Computed values

1. HfSnSeS3, sheet, -2% uniaxial strain along a shortest lattice vector: DFT (PBEsol) work function 6.02 eV
2. Sn2VSe6, freestanding sheet, +0.75% biaxial strain in its plane: r2SCAN meta-GGA work function 5.93 eV
3. niobium(IV) sulfide, freestanding sheet, on the lattice of NbSe2: revPBE work function 6.08 eV
4. MoNbTe4, freestanding sheet, on the lattice of MoReTe4: r2SCAN meta-GGA work function 4.90 eV
5. ReSSe, freestanding sheet: DFT (PBEsol) work function 4.44 eV
6. LuLaTe6, freestanding sheet, -1.5% biaxial strain in its plane: DFT (PBEsol) (remark: doubtful) work function 4.87 eV
7. WHfTe4, freestanding sheet, on the lattice of WMoTe4: DFT (PBE) work function 4.40 eV
8. CoI2, sheet, on the lattice of FeI2: DFT (PBEsol) work function 4.71 eV
9. NiSnO2Cl2, sheet, -0.75% uniaxial strain along a shortest lattice vector: DFT-LDA (remark: doubtful) work function 4.65 eV
10. GaSbSeTe2, freestanding sheet: DFT (PBE) work function 5.05 eV
11. WVSe2Te2, freestanding sheet, +6% uniaxial strain along a shortest lattice vector: r2SCAN+rVV10 (remark: doubtful) work function 4.97 eV
12. ZrSnS2Se2, freestanding sheet: DFT-LDA work function 6.05 eV
13. V2SiO2, freestanding sheet: RPBE (remark: doubtful) work function 5.25 eV
14. carbon, freestanding sheet: DFT (PBEsol) (remark: doubtful) work function 4.31 eV
15. Cr2PbGeI2, freestanding sheet, +1% biaxial strain in its plane: DFT (PBE) (remark: doubtful) work function 4.54 eV
16. AlVSe4, sheet, -0.75% biaxial strain in its plane: HSE06 hybrid DFT (remark: doubtful: the step to a band edge, which was taken from another method's bands, may not hold here) work function 5.34 eV
17. ReSeTe, freestanding sheet: DFT (PBEsol) work function 4.10 eV
18. MoReS4, sheet, +1.6% biaxial strain in its plane: DFT (PBE) work function 4.42 eV
19. ZrMoS4, freestanding sheet: DFT (PBEsol) work function 6.19 eV
20. ordered HfS0.75Te0.75Se0.5, freestanding sheet, +1% biaxial strain in its plane: WC work function 5.05 eV
21. TaWTe3S, sheet: DFT (PBEsol) work function 5.00 eV
22. HfNbSe4, freestanding sheet: r2SCAN meta-GGA work function 5.08 eV
23. NbW2S5Se, freestanding sheet, +3% uniaxial strain along a shortest lattice vector, other dimensions held: DFT (PBEsol) (remark: doubtful) work function 5.84 eV
24. TaWMoS6, sheet, +2.4% biaxial strain in its plane: rev-vdW-DF2 work function 6.02 eV